Computed values

When the point defect I_Se in ordered YTe0.5Se0.5 [P63/mmc, No. 194] (sublattice concentration 1/8) is calculated with HSE, the energy of substitution is 3.0 eV.
When a slab cut parallel to the (010) plane of WPt3Ni (thickness ≈ 14 Å, indices referred to the ordered cell) is calculated with GGA-PBEsol, the WF is 5.3 eV.
When the point defect Sb_Ge in Sc4Ge2O [I4/mmm, No. 139] (sublattice concentration 1/10) is calculated with HSE, the energy of substitution is -0.3 eV.
We ran SevenNet-0 (machine-learned potential) on Sc3NiGa3Ge2 [P-62m] and found that its elastic stiffness constant C44 is 27.48 GPa, its νH is 0.381, its polycrystalline longitudinal sound velocity is 4.544 km s⁻¹, its polycrystalline transverse sound velocity is 1.995 km s⁻¹ and its Debye temperature (elastic) is 261.4 K.